With r2SCAN meta-GGA, we obtain for U2OsGa3 [P6_3/mmc] a volume per atom of 19 Å³ per atom.
Calculations on ZrAs2Se5 [P-6m2] with r²SCAN+rVV10 yield a volume per atom of 24 Å³ per atom.
With r2SCAN meta-GGA, we obtain for Li2MoTe3 [Amm2] a volume per atom of 26 Å³ per atom.
With r2SCAN meta-GGA, we obtain for Mn2AlC [R-3m] a volume per atom of 11 Å³ per atom.